First-principles data

* Ag$_{8}$Pd [I4/mmm, #139]: r2SCAN+SOC density of states within about 0.2 eV of the Fermi level 0.241 states/eV per atom
* MnBaCO$_{3}$F$_{2}$ [P6$_{3}$/m, #176], substitutional N impurity at the O site (N$_{O}$), 1 in 18: DD-r2SCANH theoretical widest gap near the Fermi level 4.242 eV, theoretical gap between filled and empty levels 4.242 eV, net spin moment of the cell 29 μB, largest spin moment on one atom 4.420 μB
* TaHfK$_{2}$O$_{6}$ [Fm-3m, #225], neutral N in an interstitial position (N$_{i}$), 40-atom cell, from the pure elements: r2SCAN meta-GGA (remark: doubtful) defect formation energy 0.88 eV
* A15 W$_{3}$Si, neutral H in an interstitial position (H$_{i}$), 32-atom cell, Si-rich: PET-OMat-S (machine-learned potential) defect formation energy 1.11 eV
* SnRh$_{4}$Ca$_{4}$Si$_{2}$GeN$_{4}$ [Pm, #6]: HSE03 theoretical band gap 0.00 eV
* ZnRaPF [P4/nmm, #129], substitutional Ba impurity at the Ra site (Ba$_{Ra}$), 12.5% Ba: mTASK theoretical widest gap near the Fermi level 1.105 eV, theoretical gap between filled and empty levels 1.105 eV
* Ni$_{3}$Mn [P6$_{3}$/mmc, #194], (0001) face, 4.0 Å film: AM05 (remark: doubtful) density of states within about 0.2 eV of the Fermi level 1.242 states/eV per atom, spin polarisation near the Fermi level -57.16 %
* PtSnO$_{4}$ [Cmmm, #65], (100) face, 16.3 Å film: HSE06 hybrid DFT theoretical band gap 1.14 eV
* Pt$_{2}$K$_{3}$O$_{4}$ [Cmcm, #63]: BEEF-vdW density of states within about 0.4 eV of the Fermi level 0.509 states/eV per atom
* Ti3Nb2C4 [C2/m], (001) surface, 6.5 Å film: r2SCAN+SOC work function 3.44 eV
* ZrAg2In [P4mm]: DFT (PBEsol) density of states within about 0.4 eV of the Fermi level 0.595 states/eV per atom
* RhRuZrHf [F-43m, #216], (110) face, 6.9 Å film: HISS+SOC (remark: doubtful: it includes the strain energy of another functional's geometry) surface energy 1.96 J/m2
* beta-Nb$_{2}$C [P-31m, #162], substitutional Ti impurity at the Nb site (Ti$_{Nb}$), 1 in 18: DFT (PBEsol) density of states within about 0.4 eV of the Fermi level 0.531 states/eV per atom
* La$_{4}$PoTe$_{3}$ [Pm-3m, #221], neutral Po vacancy (V$_{Po}$), 32-atom cell: DFT (PBEsol) density of states within about 0.4 eV of the Fermi level 0.749 states/eV per atom
* InHg$_{2}$RbTe$_{4}$ [I222, #23], (010) face, 8.8 Å film: mTASK ionization energy 5.78 eV
* InScN$_{2}$ [C2/c, #15], neutral antisite Sc on the In sublattice (Sc$_{In}$), 32-atom cell: DD-r2SCANH theoretical widest gap near the Fermi level 2.742 eV, theoretical gap between filled and empty levels 2.742 eV
* TiCsO$_{6}$I [P312, #149], (11-20) face, 5.2 Å film: SevenNet-l3i5 (machine-learned potential) surface energy 0.44 J/m2
* RuSn4 [Ccce], (110) surface, 10.9 Å film: DFT (PBEsol) work function 4.34 eV
* Ga$_{4}$CuPd$_{3}$Y$_{2}$ [P-4m2, #115], neutral Pd vacancy (V$_{Pd}$) (5-fold site), 30-atom cell: SOGGA density of states within about 0.4 eV of the Fermi level 0.574 states/eV per atom
* ZrRb$_{2}$Cl$_{2}$I$_{4}$ [C2/m, #12], (001) face, 12.8 Å film: MS0 electron affinity 3.43 eV
* Al$_{2}$ZnPt$_{5}$ [Cmmm, #65], neutral antisite Al on the Zn sublattice (Al$_{Zn}$), 32-atom cell: r2SCAN meta-GGA density of states within about 0.4 eV of the Fermi level 0.187 states/eV per atom
* Fe$_{2}$ZrHf$_{5}$ [Cm, #8]: r2SCAN meta-GGA density 11.84 g/cm³, lattice constant a 10.84 Å, lattice constant b 3.222 Å, lattice constant c 8.819 Å
* Zr5Si3N [P-31m], neutral Zr vacancy (17-fold site), 54-atom cell: r2SCAN meta-GGA largest shift of a host atom 0.220 Å
* AgScCa$_{2}$Te$_{4}$ [P2/m, #10]: HSE06 hybrid DFT volume 29.5 Å³/atom
* ThBrCl [P2$_{1}$/m, #11]: r2SCAN+SOC (remark: doubtful) density of states within about 0.2 eV of the Fermi level 0.407 states/eV per atom
* ZnBeSi$_{2}$As$_{4}$ [I-4, #82]: HSE06 hybrid DFT theoretical band gap 1.79 eV
* Mo$_{2}$Ta [P-3m1, #164], substitutional Re impurity at the Mo site (Re$_{Mo}$) (next to 2 Mo and 6 Ta), 1 in 24: vdW-DF3-opt1 (remark: doubtful: it includes the strain energy of another functional's geometry) substitution energy -0.37 eV
* ZnNi$_{3}$Ta$_{2}$ [P6$_{3}$/mmc, #194]: r2SCAN meta-GGA density of states within about 0.4 eV of the Fermi level 1.026 states/eV per atom
* B2 CsH: r2SCAN+D3(BJ) theoretical band gap 3.16 eV; vs measured: CsH (Fm-3m): band gap = 4.4 eV (at zero pressure)
* SnHfSc [P4/nmm, #129], (100) face, 8.4 Å film: rev-vdW-DF2 density of states within about 0.2 eV of the Fermi level 1.039 states/eV per atom
* Al$_{2}$Cu$_{2}$NbTa [Amm2, #38], neutral antisite Nb on the Al sublattice (Nb$_{Al}$) (next to 2 Al, 4 Cu, 3 Nb and 3 Ta), 36-atom cell: HSE06 hybrid DFT (remark: doubtful: the average over energy may be far from the value at the Fermi level itself, and can even change the other way) density of states within about 0.4 eV of the Fermi level 0.456 states/eV per atom
* SnGa$_{2}$In$_{2}$O$_{8}$ [C2/m, #12], neutral antisite In on the Ga sublattice (In$_{Ga}$), 39-atom cell: DFT (PBEsol) theoretical widest gap near the Fermi level 1.569 eV, theoretical gap between filled and empty levels 1.569 eV